First-principles data

Crystal	Space group	Case	Functional	Result	experimental value
Cu8Cd2Fe4Sc2Sb2O21	P1	-	r2SCAN+U	density 5.65 g/cm3; ΔE vs. competing phases 49 meV/atom	-
Sc6Ru8Ir8Si7	Fm-3m	-	r²SCAN	density 10.72 g/cm3; ΔE vs. competing phases 104 meV/atom; cohesion energy 6.41 eV/atom; electronic density of states at the Fermi level N(EF) 0.59 per eV per atom	-
LaAgMgSe3	Cmcm	-	r2SCAN+rVV10	density 6.10 g/cm3; ΔE vs. competing phases 83 meV/atom; cohesion energy 4.32 eV/atom	-
CuRh2O4	Pnma	-	r2SCAN+U	density 7.42 g/cm3; ΔE vs. competing phases 11 meV/atom	-
GaSiAsO5	P2_1/c	-	r2SCAN+rVV10	density 3.82 g/cm3; ΔE vs. competing phases 86 meV/atom; cohesion energy 5.28 eV/atom	-
InC2	P-3	-	r2SCAN+rVV10	density 5.03 g/cm3; ΔE vs. competing phases 37 meV/atom; cohesion energy 5.98 eV/atom; electronic density of states at the Fermi level N(EF) 0.18 per eV per atom	-
V2O5	C2/m	-	r2SCAN+rVV10	density 3.50 g/cm3; ΔE vs. competing phases 8 meV/atom; cohesion energy 5.94 eV/atom	V2O5 (Pmmn): density = 3.357 g/cm³, cohesive energy = 5.68 eV per atom (atomization enthalpy at 298 K, from measured heats, thermochemical cycle)
CuCo2O3	P3m1	-	r2SCAN+U	density 6.01 g/cm3	-
AgAuRu2Se5	Cm	-	r2SCAN+rVV10	density 8.59 g/cm3; ΔE vs. competing phases 224 meV/atom; cohesion energy 3.94 eV/atom; electronic density of states at the Fermi level N(EF) 0.57 per eV per atom	-
HfWO4	P21/c	no spin	r²SCAN	density 10.11 g/cm3; cohesion energy 7.21 eV/atom; electronic density of states at the Fermi level N(EF) 0.068 per eV per atom	-
Tl2ScTiTe4	P2/m	-	r²SCAN	density 6.74 g/cm3; ΔE vs. competing phases 26 meV/atom; cohesion energy 3.60 eV/atom; electronic density of states at the Fermi level N(EF) 0.15 per eV per atom	-
Zn2AlO2(AsO4)	Cmcm	-	r2SCAN+rVV10	density 5.25 g/cm3; ΔE vs. competing phases 36 meV/atom; cohesion energy 4.74 eV/atom	-
Sr7Ru2O12	R32	-	r²SCAN	density 5.29 g/cm3; ΔE vs. competing phases -14 meV/atom; cohesion energy 5.34 eV/atom	-
AgPtSe2	R3m	-	r2SCAN+rVV10	density 8.91 g/cm3; ΔE vs. competing phases 192 meV/atom; cohesion energy 3.81 eV/atom; electronic density of states at the Fermi level N(EF) 0.56 per eV per atom	-
GeN	P6_3/mmc	-	r²SCAN	density 5.31 g/cm3; cohesion energy 4.26 eV/atom	-
Ba2Ru2ZnSb4	P4mm	-	r²SCAN	density 6.98 g/cm3; ΔE vs. competing phases 74 meV/atom; cohesion energy 3.77 eV/atom; electronic density of states at the Fermi level N(EF) 0.23 per eV per atom	-